First-principles data

cobalt monoboride [Cmcm] by DFT-PBE → average DOS within approximately ±0.2 eV of the Fermi level 0.349 states/eV per atom, avg. Fermi velocity vF 3.210 10⁵ m/s
monoclinic HfO2 [P21/c], (010) surface, 10.3 Å film by HSE06@PBE → E_vac − E_CBM 1.57 eV [observed: HfO2 (phase not stated): electron affinity 2.5 eV]